r2SCAN meta-GGA gives CuIrZnZr (I$\bar{4}$m2) (at the lattice parameters of ZrIrPtZn) an average nearest-neighbor distance ⟨d$_{NN}$⟩ of 2.778 Å and an average distance from the Cu site to its 12 nearest neighbors of 2.829 Å. r²SCAN+rVV10 gives AlCrS$_3$ (Cmc2$_1$) (at the lattice parameters of CrAlSe$_3$) an average nearest-neighbor distance ⟨d$_{NN}$⟩ of 2.320 Å and a mean radius of the first coordination shell around the sulfur site of 2.417 Å. r2SCAN meta-GGA predicts that AsBi$_4$Ga$_3$In$_2$ (R3m) (at the lattice parameters of In$_2$Ga$_3$AsSb$_4$) has an average nearest-neighbor distance ⟨d$_{NN}$⟩ of 2.634 Å and an average distance from the Bi site to its 4 nearest neighbors of 2.721 Å. DFT (PBEsol) gives MnNiO$_2$ (Cmmm) (P = 8 GPa) (remark: doubtful) an average nearest-neighbor distance ⟨d$_{NN}$⟩ of 2.059 Å, a d$_{min}$(Ni–first shell) of 2.055 Å and a largest Ni–ligand distance in the first coordination shell of 2.105 Å. HSE06 hybrid DFT gives B$_2$BiFeO$_6$ (R$\bar{3}$) (at the lattice parameters of YFeB$_2$O$_6$) an average nearest-neighbor distance ⟨d$_{NN}$⟩ of 1.525 Å and an average distance from the Bi site to its 6 nearest neighbors of 2.346 Å. r2SCAN meta-GGA gives CaNPd (P4$_2$/mmc) (at the lattice parameters of CaNiN) an average nearest-neighbor distance ⟨d$_{NN}$⟩ of 2.006 Å and an average distance from the Pd site to its 2 nearest neighbors of 1.762 Å. r2SCAN meta-GGA gives Co$_4$CuSc$_5$ (P4/mmm) (remark: doubtful: the cells may be in different spin or electronic states, so their differences needn't come from the stated change) an average nearest-neighbor distance ⟨d$_{NN}$⟩ of 2.693 Å and a unit cell dimension a of 3.086 Å. r2SCAN meta-GGA predicts that CoNiRh$_2$ (I$\bar{4}$m2) (at the lattice parameters of CoRh$_2$Pt) has an average nearest-neighbor distance ⟨d$_{NN}$⟩ of 2.676 Å and an average distance from the Ni site to its 12 nearest neighbors of 2.678 Å. HSE06 hybrid DFT gives Na$_3$S$_3$SeV (R3m) (at the lattice parameters of Ag$_3$VS$_3$Se) an average nearest-neighbor distance ⟨d$_{NN}$⟩ of 2.292 Å and an average distance from the Na site to its 4 nearest neighbors of 2.529 Å. HSE06 hybrid DFT gives SiS2 (Pna21) (+1.5% biaxial strain in the (001) plane, other dimensions held) an average nearest-neighbor distance ⟨d$_{NN}$⟩ of 2.131 Å, a d$_{min}$(S–first shell) of 2.130 Å and a largest S–ligand distance in the first coordination shell of 2.151 Å. r2SCAN meta-GGA gives BaTiO3 (Amm2) (+4.5% shear strain between [010] and [001]) (remark: doubtful: the cell may not be fully relaxed) an average nearest-neighbor distance ⟨d$_{NN}$⟩ of 2.069 Å and a d$_{min}$(Ba–first shell) of 2.786 Å. r2SCAN meta-GGA gives BiO$_4$Sc (C2/c) (at the lattice parameters of YBiO$_4$) an average nearest-neighbor distance ⟨d$_{NN}$⟩ of 2.124 Å and an average distance from the Sc site to its 8 nearest neighbors of 2.385 Å. r2SCAN meta-GGA predicts that Zn2InN (P63/mmc) (on the lattice of Mg2InN) has an average nearest-neighbor distance ⟨d$_{NN}$⟩ of 2.395 Å and an average distance from the Zn site to its 3 nearest neighbors of 2.123 Å. r2SCAN meta-GGA gives nickel germanide (P6$_3$/mmc) (at the lattice parameters of NiSn) an average nearest-neighbor distance ⟨d$_{NN}$⟩ of 2.563 Å and an average distance from the Ge site to its 6 nearest neighbors of 2.604 Å. r²SCAN+D3(BJ) gives orthorhombic CuGeO3 (Pmma) (+1% biaxial strain in the (001) plane, other dimensions held) (remark: not the ground state) an average nearest-neighbor distance ⟨d$_{NN}$⟩ of 1.791 Å, a d$_{min}$(Cu–first shell) of 1.939 Å and a largest Cu–ligand distance in the first coordination shell of 1.939 Å. r2SCAN meta-GGA gives As$_2$InZn (P2/m) (at the lattice parameters of InAuAs$_2$) an average nearest-neighbor distance ⟨d$_{NN}$⟩ of 2.602 Å and an average distance from the Zn site to its 6 nearest neighbors of 2.726 Å. r2SCAN meta-GGA predicts that MgPd$_2$Ti (Fm$\bar{3}$m) (at the lattice parameters of MgHfPd$_2$) has an average nearest-neighbor distance ⟨d$_{NN}$⟩ of 2.805 Å and an average distance from the Ti site to its 8 nearest neighbors of 2.805 Å. r2SCAN meta-GGA predicts that ordered Sn$_{0.5}$Ge$_{0.25}$Si$_{0.25}$ (Pmm2) (+1.5% (001) biaxial strain, out-of-plane dimension fixed) has an average nearest-neighbor distance ⟨d$_{NN}$⟩ of 2.587 Å, a d$_{min}$(Sn–first shell) of 2.635 Å and a largest Sn–ligand distance in the first coordination shell of 2.797 Å. r2SCAN meta-GGA gives Ge2Sn3 (R3m) (+4.5% biaxial strain in the (0001) plane, other dimensions held) an average nearest-neighbor distance ⟨d$_{NN}$⟩ of 2.711 Å, a d$_{min}$(Sn–first shell) of 2.688 Å and a largest Sn–ligand distance in the first coordination shell of 2.898 Å. r2SCAN meta-GGA gives GeSiSn (P$\bar{3}$m1) ([11$\bar{2}$0]–[1$\bar{1}$00] shear strain: +1.8%) an average nearest-neighbor distance ⟨d$_{NN}$⟩ of 2.462 Å, a d$_{min}$(Ge–first shell) of 2.400 Å and a largest Ge–ligand distance in the first coordination shell of 2.597 Å. r²SCAN+D3(BJ) gives ordered Sc$_2$GeBr$_{1.5}$Cl$_{0.5}$ (Cm) (at the lattice parameters of Y$_4$Ge$_2$Br$_3$Cl) an average nearest-neighbor distance ⟨d$_{NN}$⟩ of 2.787 Å and an average distance from the Sc site to its 6 nearest neighbors of 2.808 Å. HSE06 hybrid DFT predicts that ordered CdS$_{0.25}$Se$_{0.25}$Te$_{0.5}$ (R3m) (+1% (0001) biaxial strain, out-of-plane dimension fixed) has an average nearest-neighbor distance ⟨d$_{NN}$⟩ of 2.693 Å, a d$_{min}$(Se–first shell) of 2.665 Å and a largest Se–ligand distance in the first coordination shell of 2.716 Å. r2SCAN meta-GGA gives C$_7$Cr$_2$Si$_2$Ti$_3$ (R3m) (at the lattice parameters of Ti$_3$Mo$_2$Si$_2$C$_7$) an average nearest-neighbor distance ⟨d$_{NN}$⟩ of 1.968 Å and an average distance from the Cr site to its 4 nearest neighbors of 1.973 Å. DFT (PBEsol) predicts that S$_8$SiV$_4$ (F$\bar{4}$3m) (at the lattice parameters of V$_4$SiSe$_8$) has an average nearest-neighbor distance ⟨d$_{NN}$⟩ of 2.270 Å and a mean radius of the first coordination shell around the sulfur site of 2.273 Å. r2SCAN meta-GGA gives LaPt2Sn (R-3m) (on the lattice of LaPt2Ga) an average nearest-neighbor distance ⟨d$_{NN}$⟩ of 2.742 Å and an average distance from the Sn site to its 6 nearest neighbors of 2.630 Å. r2SCAN meta-GGA predicts that InLaS$_2$ (R$\bar{3}$m) (at the lattice parameters of LaAuS$_2$) has an average nearest-neighbor distance ⟨d$_{NN}$⟩ of 2.584 Å and an average distance from the In site to its 2 nearest neighbors of 2.511 Å. r2SCAN meta-GGA gives GeNiTi (P$\bar{6}$m2) (at the lattice parameters of TiIrGe) an average nearest-neighbor distance ⟨d$_{NN}$⟩ of 2.585 Å and an average distance from the Ni site to its 3 nearest neighbors of 2.456 Å. r2SCAN meta-GGA predicts that lithium hydride (R3m) (-4.5% (0001) biaxial strain, out-of-plane dimension fixed) has an average nearest-neighbor distance ⟨d$_{NN}$⟩ of 1.944 Å, a d$_{min}$(Li–first shell) of 1.935 Å and a largest Li–ligand distance in the first coordination shell of 2.005 Å. r²SCAN+D3(BJ) predicts that AsGeSe (Pnna) (+3% (001) biaxial strain, out-of-plane dimension fixed) has an average nearest-neighbor distance ⟨d$_{NN}$⟩ of 2.408 Å, a d$_{min}$(Se–first shell) of 2.374 Å and a largest Se–ligand distance in the first coordination shell of 2.395 Å. r2SCAN meta-GGA gives B$_3$RbS$_5$ (P1) (at the lattice parameters of KB$_3$S$_5$) an average nearest-neighbor distance ⟨d$_{NN}$⟩ of 1.976 Å and an average distance from the Rb site to its 16 nearest neighbors of 3.636 Å. HSE06 hybrid DFT gives K2GaH5 (P4/mmm) (on the lattice of K2AlH5) an average nearest-neighbor distance ⟨d$_{NN}$⟩ of 2.013 Å and an average distance from the Ga site to its 6 nearest neighbors of 1.771 Å. r2SCAN meta-GGA gives BeSe$_4$Zn$_3$ (Pm) (+2.4% (010) biaxial strain, out-of-plane dimension fixed) an average nearest-neighbor distance ⟨d$_{NN}$⟩ of 2.388 Å, a d$_{min}$(Zn–first shell) of 2.449 Å and a largest Zn–ligand distance in the first coordination shell of 2.536 Å.